Calculated properties

When a surface Ni atom (bonded to 5 Si, and to I of the adsorbate; level with the adsorbate-free surface's top heavy atom) beside intact adsorbed SiI4 on bare NiSi (010) substrate (Pnma axes, b < a, c) (at a coverage of 0.89/nm²) is calculated with PBEsol ΔSCF on r²SCAN+rVV10 geometries (remark: its lab check passed, but had no case like this; the thin slab distorts; the surface is metastable, as it has a lower form; partly dissociated, with a bond stretched by over 18%; its calibration, in a metal, may not carry over; at best metastable, as a reacted form is lower), the Ni 2p3/2 binding energy (referenced to the Fermi level, calibrated to one measured line) is 852.77 eV.
When the Ti_Y defect in cubic yttrium(III) oxide in Ia-3 (Y site with 6 O ligands, mean bond length 2.28 Å, net spin moment 0 μB when the charge is +1 and 1 μB when it is 0) is calculated with HSE06 (remark: such barriers missed their lab check, and real ones can be far lower), the classical activation energy for electron capture at charge +1, from the CC diagram is 0.12 eV and the ΔE_b for e⁻ capture (Marcus), initial charge state +1 is 0.11 eV.
We ran HISS on an N vacancy near the interface of Al2O3 on Al0.25Ga0.75N(0001) (6.1 Å into the Al0.25Ga0.75N from interface 2, the N face, (000-1), of Al0.25Ga0.75N against Al2O3, at a site bonded to 4 Ga) (remark: one site in one model; shallow levels aren't counted) and found that its stable defect charge at E_F − E_V = 0, with E_V that of Al0.25Ga0.75N is 3 e and its thermodynamically stable charge state at E_F = E_CBM in Al0.25Ga0.75N is -1 e.
We ran HSE06-D3(BJ)//r²SCAN+rVV10 on the reaction O-Cu(acac)* + H2O → O-Cu(OH)* + Hacac (co-reactant's ligand exchange; following O-H* + Cu(acac)2 → O-Cu(acac)* + Hacac; the grafted Cu is bonded to one O of the surface) on α-cristobalite SiO2(101) terminated by 4.9 non-geminal single silanol groups per nm² (lateral cell area of 1.63 nm²) (remark: not checked against measurements) and found that its adsorption energy before reaction (negative if bound) is -0.89 eV, its energy of reaction between isolated reactants and isolated products is 1.00 eV, its E(adsorbed products) − E(separated reactants), before desorption is 0.23 eV and its energy needed to release the adsorbed product into the gas phase is 0.77 eV.
We ran PBEsol on a 4-atom Sb cluster on bare ZrN(100) (lowest form found, unreacted with the surface) (remark: the same calculation in r2SCAN+rVV10 missed its lab check; the program warned about an electronic state) and found that its detachment energy of one atom to an isolated adatom is 0.28 eV.
We ran PBEsol on the band of the Si-N stretch of NH bonded to Mo and Si (mixed with the Mo-N stretch of NH bonded to Mo and Si; the lower in wavenumber of 2 such; one mode per cell) at the reacting site after the step N-H* + MoO2Cl2 → N-MoO2Cl* + HCl on Si(100)-(2×1), with one NH2 and one H on each dimer, and every NH2 on the same side of the row (1.2 nm² cell) (remark: the product may have lower forms) and found that its ν̃_harm is 579 cm-1.
We ran harmonic transition-state theory on optB88-vdW//rev-vdW-DF2 on SiH4* dissociation into SiH3* and H* on Si-terminated TaSi2(10-12) with 7.9 preadsorbed Br atoms per nm² (lateral cell area: 1.53 nm²) (remark: the same calculation in rev-vdW-DF2 missed its lab check on clean surfaces' barriers; the layer has a lower arrangement that the search missed; the surface itself rearranges; the layer rearranges into a higher form than its reference, and a lower one may exist; may include a further rebuilding of the surface; getting through the layer probably has a higher barrier) and found that its log₁₀ of the reaction probability per gas-surface collision at 300 °C, without blocking by the layer is -14.5.
When the aqueous H2O2 etch step on an oxidized Ge nitride surface (cluster GeF3-NHGe(OH)3, Ge-N bond broken, O-O bond kept) (3 additional explicit water molecules, 1 M etchant, associative mechanism) is calculated with PBE0-D3(BJ)/SMD//B3LYP-D4 (remark: this method missed its lab check; no saddle was found, so a constrained structure stands in for it), the free-energy change at 25 °C on going from the separated reactants to the sixth transition state (cleavage of the Ge-N bond) is 4.0 kJ/mol.
We ran HISS on the Cu_Ga defect in zinc-blende gallium monophosphide in F-43m (total spin moment of 1 μB in the -1 charge state and 0 μB in the -2 charge state) and found that its offset ΔQ of the potential energy curve minima for charge states -1 and -2 is 1.68 amu^½ Å and its largest atomic displacement between the -1 and -2 charge states is 0.07 angstrom.
When the abstraction reaction Nb(CH3)3Cl2 + CH3 → Nb(CH3)3Cl + CH3Cl in the gas phase is calculated with r²SCAN-D4//ωB97X-D3(BJ) (remark: the same calculation in ωB97M-V missed its lab check on transition metals' reaction enthalpies), the enthalpy of reaction at 298 K is 56.0 kJ/mol.
When the surface reaction SiH2Cl2(ads) → SiHCl2(ads) + H(ads) on Co/Si-terminated CoSi(100) initially covered with 8.5 Cl adatoms per nm² (lateral cell area: 1.17 nm²) is calculated with harmonic transition-state theory on rev-vdW-DF2 (remark: this method missed its lab check on clean surfaces' barriers; the surface itself rearranges; it may split as it lands; getting through the layer probably has a higher barrier), the log10 k_fwd (s⁻¹) at 200 °C is 2.7, the log10 k_fwd (s⁻¹) at 300 °C is 4.2 and the log10 k_fwd (s⁻¹) at 400 °C is 5.3.
When InAlP2 (P-4m2) with C on 1.56% of the P sites (3.4×10²⁰ cm⁻³) (ordered alloy, periodic array of neutral dopants, at the undoped r2SCAN lattice, no spin-orbit coupling) is calculated with r2SCAN (remark: not checked against measurements), the Γ→Z conduction valley energy at fraction 0.21 relative to the conduction band edge (undoped host) is 0.134 eV, the change in the conduction valley energy at 0.21 of the Γ→Z path relative to the band edge due to doping is -0.018 eV, the E_R − E_c in the undoped host is 0.267 eV and the variation with doping of E_c,R − E_CBM is -0.017 eV.
We ran PBEsol with a finer k-mesh on r²SCAN+rVV10 geometries on an MFM capacitor at 0 V (ferroelectric: tetragonal P4mm PbZr0.5Ti0.5O3 (001), both electrodes: Cr (001)) (16 cation planes thick, ending in (Zr,Ti)O2 below and PbO above, ordered alloy, bcc Cr strained to fit the film, abrupt single-domain model, polarized toward the top interface) (remark: the same calculation in HSE06 missed its lab check; sensitive to spin; a band edge may be pinned at the Fermi level) and found that its electron SBH at the interface on the tail side of the polarization vector is 0.36 eV, its E_C − E_F at the interface that the polarisation points towards is 0.26 eV, its E_F − E_V at the interface that the polarisation points away from is 2.04 eV and its p-type Schottky barrier with polarisation pointing towards the interface is 2.13 eV.
We ran RPBE//rev-vdW-DF2 on CH3CH2I adsorbate on Rh(111) with a preadsorbed Me-amd density of 2.5 nm⁻² (1.57 nm² cell, Me-amd: N,N'-dimethylacetamidinate) (remark: the same calculation in rev-vdW-DF2 missed its lab check on clean surfaces) and found that its chemisorption or physisorption energy (negative if bound) is 0.47 eV.
When the reaction MoH2(EtCp)2* → MoH2(EtCp)* + (EtCp)* on Mo(110) precovered with 9.1 O per nm² (lateral cell area: 1.75 nm²) is calculated with harmonic transition-state theory on RPBE//rev-vdW-DF2 (remark: may be too fast, as any rise to the separated fragments isn't counted), the log₁₀ of the reaction probability per gas-surface collision at 300 °C, without blocking by the layer is -2.4.
When interstitial Be (Be_i) diffusion in wolfram in Pm-3n is calculated with optB86b-vdW on r²SCAN geometries (remark: not checked against measurements; activation energies built on it missed their lab check), the migration energy for three-dimensional diffusion is 0.32 eV.
When an O atom (bonded to 3 Ga at 1.87 to 1.90 Å) in amorphous ternary oxide containing indium and gallium in a mole ratio of 1 to 5 (defect-free, melt-quenched sample 7) is calculated with LAK on r²SCAN geometries (remark: such values missed their lab check; a learned potential made the glass), the ¹⁷O NMR quadrupolar coupling parameter C_Q is 6.17 MHz.
When the N_i defect in zinc-blende gallium monoarsenide in F-43m (lowest-energy configuration for each charge state) is calculated with DD-r²SCAN, the lowest eigenvalue of the elastic dipole tensor in charge state 0 (positive for lattice expansion) is -3.1 eV, the middle principal value of the elastic dipole tensor P_ij at q = 0 (positive = expands the crystal) is 6.7 eV and the maximum eigenvalue of the elastic dipole tensor P_ij for q = 0 (positive = expansive) is 12.1 eV.
We ran PBEsol on In-substituted CaTiO3 perovskite (2 In replacing Ti, 1 O vacancy, 8-f.u. cell) (most favorable arrangement found, cell and ions relaxed, space group P1, pseudo-cubic axes with a ≤ b ≤ c, monodomain fixed-strain response at 0 K) (remark: the same calculation in r2SCAN+rVV10 missed its lab check; the cell is polar, so this may be a frozen ferroelectric's response; r2SCAN+rVV10 overestimates undoped CaTiO3's permittivity) and found that its mean static dielectric constant ε_0 is 62.4, its ε_a(0) is 70.7, its static permittivity in the b direction is 67.7 and its c-axis static κ is 48.8.
When an In atom (with a share of the trapped electrons; neighbours O at 2.03, 2.10, 2.26 and 2.52 Å; nearest metal In at 2.85 Å; 1.89 Å from the defect) at an O vacancy (charge 0; the missing O was bonded to 4 In; nearest metals In at 1.8 Å, In at 1.9 Å, In at 2.3 Å, In at 2.8 Å and Zn at 3.8 Å) in amorphous indium gallium zinc oxide with an atomic ratio of In:Ga:Zn = 3:1:1 is calculated with LAK on r²SCAN geometries (remark: such values missed their lab check, which had only other elements; a learned potential made the glass; the structure isn't a minimum in HSE06; includes a lasting rearrangement of the glass; the sign means little, as η is near 1), the C_Q (e²qQ/h) of ¹¹⁵In is -270 MHz and the electric-field-gradient (EFG) asymmetry η is 0.96.
When interstitial In (In_i) diffusion in tungsten monocarbide in P-6m2 is calculated with optB86b-vdW on r²SCAN geometries (remark: not checked against measurements), the barrier to migration parallel to the (001) plane is 1.61 eV, the transition-state solution energy of In, highest saddle, vs. elemental bulk In is 15.85 eV, the relative energy of the true interstitial configuration, referenced to the most stable configuration with the atom on a host site is 1.39 eV and the migration barrier for purely interstitial diffusion, without occupying a host lattice site is 3.09 eV.
We ran binary-encounter-Bethe (BEB) theory on G0W0 levels//ωB97X-D3(BJ) on gaseous CHF2CF2CHF2 (name: 1,1,2,2,3,3-hexafluoropropane) (remark: this method missed its lab check) and found that its maximum total electron ionization cross section σ_max is 12.1 Å².
We ran TASK on interstitial H near the interface of GeO2 on Ge(001) (0.3 Å into the amorphous GeO2 from interface 2, bonded to 1 O at charge +1, bonded to 1 Ge at charge -1) (remark: one site in one model; one charge is only metastable; its rebonding leaves an atom further out short of a bond; the same calculation in HSE06 missed its lab check) and found that its (+1/0) charge transition level above the Ge VBM is 1.27 eV and its (+1/-1) charge transition level above the Ge VBM is 0.82 eV.
When HPO4²⁻ binding to [Ti(H2O)6]³⁺ in water to give [Ti(H2PO4)(OH)(H2O)4]⁺ with release of H2O (ligand, in any protonation state: phosphate) is calculated with PBE0-D3(BJ)/SMD//B3LYP-D4 with no outer waters (remark: the same calculation in ωB97M-V/SMD missed its lab check; the method's mean absolute error on like measurements is 10.0 log units), the log10 K_assoc at T = 25 °C is 26.4.
We ran r2SCAN on an O atom (bonded to 2 In and 2 Zn; 3.52 Å from the defect) at an O vacancy (charge 0; the missing O was bonded to 1 In, 2 Ga and 1 Zn; nearest metals Ga at 1.8 Å, In at 1.8 Å, Zn at 2.5 Å, Ga at 2.5 Å and Ga at 3.5 Å) in amorphous In-Ga-Zn oxide (In:Ga:Zn = 3:2:1) (remark: not checked against measurements; a learned potential made the glass; with the core hole its sign may differ) and found that its initial-state ΔBE(O 1s) vs. the O mean in the defect-free film is -0.35 eV and its O 1s BE shift (initial state only, same atom, defective minus pristine) is 0.08 eV.
We ran PBEsol on the band of the antisymmetric N-H stretch of hydrogen-bonded NH2 bonded to Si (one mode per cell) at the reacting site after the step N-H* + HfCl4 → N-HfCl3* + HCl on β-Si3N4(10-10) with 4.5 NH2 and 4.5 NH per nm² (1.3 nm² cell) (remark: such values missed their lab check in r2SCAN+rVV10; the product may have lower forms) and found that its ν̃_harm is 3435 cm-1.
When a Cl atom (in AlCl2; bonded to Al) of the adsorbed product of the step AlCl3 → AlCl2* + Cl* on clean Cu(111) (at a coverage of 1.14/nm²) is calculated with r²SCAN on r²SCAN+rVV10 geometries (remark: the product may have lower forms), the ground-state Bader charge of Cl is -0.80 e, the Bader charge on Cl in the core-hole state, including the charge of the hole is -0.05 e and the number of electrons gained by the adsorbate on core-hole formation from Bader analysis, which overestimates the charge transfer is 0.70.
When an O atom (bonded to 3 In and 1 Ga; 3.49 Å from the defect) at interstitial H (charge -1; as a hydroxyl; nearest metals Ga at 2.4 Å, In at 2.5 Å, In at 2.7 Å, In at 2.7 Å and In at 2.8 Å) in amorphous In-Ga oxide (In:Ga = 2:1) is calculated with r2SCAN (remark: not checked against measurements; a learned potential made the glass; metals trap two of the electrons, and in HSE06 such forms are almost never as stable as charge +1; without the cell's charged background, about 0.2 eV higher per unit of positive charge; with the core hole its sign may differ), the initial-state ΔBE(O 1s) vs. the O mean in the defect-free film is 0.16 eV and the O 1s BE shift (initial state only, same atom, defective minus pristine) is -0.18 eV.
When the Pt_Zr defect in monoclinic zirconium oxide (total spin moment of 0 μB in the 0 charge state and 1 μB in the -1 charge state) is calculated with HISS (remark: one charge is never the lowest (negative U); such barriers missed their lab check, and real ones can be far lower), the ΔE_b for e⁻ capture (Marcus), initial charge state 0 is 0.07 eV.
When the reaction O-H* + (O)2SiH(NMe2)* → (O)3SiH* + HNMe2 (later ligand exchange; following O-H* + SiH(NMe2)3 → O-SiH(NMe2)2* + HNMe2 and then O-H* + O-SiH(NMe2)2* → (O)2SiH(NMe2)* + HNMe2; the grafted Si is bonded to two O of the surface) on hydroxylated α-Al2O3(0001) with 15.3 bridging OH per nm² (lateral cell size 1.37 nm²) is calculated with r²SCAN+rVV10, the E_HOMO (slab, vs. vacuum, after reaction, any gas product removed) is -5.99 eV, the lowest unoccupied eigenvalue of the final-state slab (E_vac = 0, any gas-phase product removed) is -0.64 eV and the reaction-induced change in the cell's outward surface dipole, with any gaseous byproduct removed, relative to the surface before the step is -0.20 e Å.
When Hf on Ti's site in amorphous Ti35Al15N50 (mean over sites) is calculated with RPBE on r²SCAN geometries (remark: not checked against measurements; a learned potential made the glass), the energy of substitution with Hf and Ti chemical potentials taken from the bulk elements is 0.03 eV.
We ran DD-PBE0 on HSE06 geometries on the Mn_B defect in boron nitride in F-43m (charge +1, spin 1/2, about D2d symmetry, nucleus: Mn with 4 N at 1.75 Å, part of the defect and with the most spin) (remark: not checked against measurements) and found that its manganese-55 quadrupolar coupling constant is 97.7 MHz.